DFT results

Crystal  Symmetry  System  Theory  Remark  Valence band maximum below the vacuum level [eV]  lab value
GeBiSbTe₄  R3m  sheet, 1 layer  B3LYP  doubtful  4.98  -
1T-tin diselenide  -  sheet, 3 layers  PBE+D3(BJ)  -  5.90  -
WZ indium phosphide (101̄0)  -  14.6 Å film  revPBE  -  5.08  InP (phase not stated): ionisation energy 5.69 eV (photothreshold)
ScSb₃SeTe₅  Cm  sheet, 2 layers  DFT-LDA  doubtful  4.49  -
rock-salt AgCl  Fm-3m  (110) surface, 9.6 Å film  rSCAN  -  5.69  AgCl (Fm-3m): ionisation energy 6 eV (photoemission threshold)
ordered In₀.₅Ga₀.₅S₀.₅Se₀.₅  Cm  sheet, 1 layer  PBE+D3(BJ)  doubtful  6.03  -
ordered Mg₀.₅Zn₀.₅O (1 1 0)  P4/mmm  17.0 Å film  r²SCAN+D4  -  4.59  -
Mg₂Pt₃O₈ (0001)  R3̄m  9.7 Å film  HSE06@PBE  -  8.34  -
Pb3SSeTe  P3m1  (11-20) surface, 10.9 Å film  PW91  -  4.58  -
cubic cadmium sulfide (1 1 0)  F4̄3m  4.2 Å film  GGA-PBE  -  6.01  CdS (phase not stated): ionisation energy 6.7 eV (single crystal, (110) face, 1x1 surface)
La₂YLuO₆ (0 1 0)  Cm  7.6 Å film  GGA-PBE  -  4.17  -
PbCdSSe (112̄0)  R3m  4.2 Å film  r2SCAN meta-GGA  -  5.51  -
silicon (1 1 0)  -  7.7 Å film, hydrogen-capped  HSE06@PBE  -  5.14  -
vacancy-ordered double perovskite cesium hexachlorostannate (1 1 1)  Fm3̄m  17.9 Å film  PBE+D3  -  6.69  -
ε-indium sulfide (0001)  -  8.9 Å film  GGA-PBEsol  -  6.85  -
ordered BiSbS₁.₅Te₁.₅  -  point defect Ti_Sb (6-fold site) in a sheet, 1 in 4  WC  doubtful  4.92  -
MoSSe  Pnma  sheet, 3 layers  HSE06@PBE  -  5.29  -
InGaO₃ (0001)  R3̄  18.8 Å film  GGA-PBEsol  -  6.25  -
MoSe2  -  sheet  r2SCAN meta-GGA  -  5.56  -
tetragonal zirconia (1 0 0)  -  9.0 Å film  HSE06@PBE  -  6.26  -
BaSrSi4  C2221  (110) surface, 13.3 Å film  r2SCAN meta-GGA  -  3.39  -
antimony oxybromide  P4/nmm  sheet, 1 layer  PBE+D3(BJ)  -  6.72  -
ordered In₀.₈Al₀.₂As₀.₄Sb₀.₆ (0 1 0)  Cm  6.7 Å film  PBE+D3(BJ)  -  4.65  -
indium oxide (1 0 0)  C2/m  5.8 Å film  r2SCAN meta-GGA  -  6.49  In2O3 (Ia-3): ionisation energy 8.15 eV
ordered AlAs₀.₅P₀.₅ (112̄0)  P3m1  9.9 Å film  DFT-LDA  -  5.68  -
InGaSeTe  R3m  sheet, 1 layer  r²SCAN+D3(BJ)  doubtful  5.16  -
gallium nitride  -  sheet  HSE06 hybrid DFT  -  6.00  -
BiSbSeTe2  -  neutral Te vacancy (next to 2 Bi and 1 Sb) in a sheet, 20-atom cell  r²SCAN+D3(BJ)  doubtful  4.83  -
TlYS₂ (112̄0)  R3̄m  5.9 Å film  GGA-PBEsol  -  4.22  -
HfTiO4  I-4m2  (100) surface, 7.8 Å film  optB88-vdW  -  7.10  -
wurtzite InN  P63mc  (11-20) surface, 7.1 Å film  GGA-PBE  -  5.35  -
ordered Ga₀.₆Al₀.₄Sb (1 0 0)  Imm2  6.5 Å film  r2SCAN meta-GGA  -  4.94  -